DFT results

r2SCAN+rVV10 run on methylated amorphous SiO2 with 2.8 Si-CH3/nm² and 1.4 OH/nm² (model of SiOCH), reaction O-H* + TaCl5 → O-TaCl4* + HCl at a full inhibitor layer of (dimethylamino)trimethylsilane (bound by SiMe3(NMe2) + H* → SiC3H9* + C2H7N; 0.7 per nm²), surface cell area 1.45 nm² (remark: one patch of a glass that a learned potential made; the slab may have a lower form) finished: H–Cl distance between the reacting atoms in the transition state = 1.42 Å, Ta–O distance between the reacting atoms in the transition state = 2.04 Å, O–H distance between the reacting atoms in the transition state = 1.42 Å, Ta–Cl distance between the reacting atoms in the transition state = 2.67 Å